{"compound": "vanadium disilicide", "space_group": "P6222", "system": "anti-site disordering, degree of long-range order η = 0.50, 1 for perfect order, 0 for a random alloy", "method": "DFT-PBEsol", "remark": "the lattice partly rebuilt itself on relaxing; a cell changed shape, which a film might not allow", "smallest nearest-neighbour separation between vanadium atoms [Å]": 2.39, "shortest V–Si distance [Å]": 2.30, "smallest nearest-neighbour separation between silicon atoms [Å]": 2.31}
{"compound": "amorphous-phase Al3V", "system": "amorphized by a melt-quench cycle", "method": "DFT-PBEsol", "remark": "a learned potential made the glass", "min. V–V NN distance [Å]": 2.24, "shortest V–Al distance [Å]": 2.44, "min. Al–Al NN distance [Å]": 2.48}